Formula, Space group, Theory, Remark, Result
rhombohedral scandium carbodiimide, R-3c, Boltzmann equation in r²SCAN, -, "r2SCAN BTE coherent share of κ_lat at 300 K 9.97 %; κL,max/κL,min (r2SCAN, 300 K) 1.56; minimum over directions of the r2SCAN lattice thermal conductivity (LTC) at 300 K 4.11 W/m·K; average frequency-normalised phonon broadening at 300 K at the r2SCAN level 2.2 %; average κL at 300 K (BTE, r2SCAN) 4.89 W/m·K"
orthorhombic Ac2Hg2Sn3, Cmmm, r²SCAN, -, mean atomic volume 30.5 A^3/atom
trigonal Hf4CN, P-3m1, r²SCAN, the magnetic order is undecided, magnetic moment per atom 0.09 μB/atom
monoclinic SrCuSbOSe2, P21/m, r²SCAN+rVV10, -, mean atomic volume 20.8 A^3/atom